Simulation summary

We ran PET-OMat-S (machine-learned potential) on a (110) slab of tetragonal VTi₂Zr₂N₅ (I4mm) (4.4 Å thin film) and found that its surface energy is 1.0 J/m².

When tetragonal Na₅AsO₄Te (P4/nmm) is calculated with PBEsol, the static dielectric constant is 7.

We ran r2SCAN+D3(BJ) on tetragonal AgLaF₄ (P4/mmm) and found that its formation energy is -3.3 eV per atom.

We ran PBEsol+DMFT on a (010) slab of orthorhombic VMoW₂O₈ (Cmmm) (6.8 Å thin film) and found that its theoretical band gap is 0.0 eV.

We ran HSE06 on the point defect Hf_Ca in tetragonal WCaO₄ (I4₁/a) (10% Hf doping) (remark: doubtful: differences from other cells or methods may come from unequal k-meshes, smearings or other settings) and found that its largest spin moment on one atom is 0.195 μB.

We ran HSE06 on a (11-20) slab of hexagonal In₂SrN₂ (P6₃/mmc) (3.5 Å thin film) and found that its electron affinity is 1.9 eV.

We ran rev-vdW-DF2 on the point defect Re_Cu in Heusler AlCu₂Ti (1/16 substitution) and found that its density of states within about 0.4 eV of the Fermi level is 0.434 states/eV per atom.

When the (010) surface of MoCS (Cmc21) (10.1 Å film) is calculated with PET-OMat-S (machine-learned potential), the surface energy is -0.6 J/m².

When the point defect Li_Ga (12-fold site) in tetragonal Ga₅IrZr (P4/mmm) (1/20 substitution) is calculated with PBEsol (remark: doubtful), the substitution energy is -0.3 eV.

We ran r2SCAN on hexagonal ordered Ti₂CS₀.₅Se₀.₅ (P-6m2) and found that its lattice constant a is 3.233 Å, its lattice constant c is 11.43 Å, its density is 5.240 g/cm³, its mean distance to the nearest neighbour is 2.265 Å and its shortest distance between two atoms is 2.162 Å.

We ran r2SCAN on tetragonal CuCaSrSb (I-4m2) and found that its volume is 28 Å³ per atom.

We ran PBEsol on a (100) slab of orthorhombic SnSrS₂ (Pmn2₁) (4.1 Å thin film) and found that its mean distance to the nearest neighbour is 2.697 Å, its distance between the film's outermost nuclei is 2.029 Å and its shortest distance between two atoms is 2.657 Å.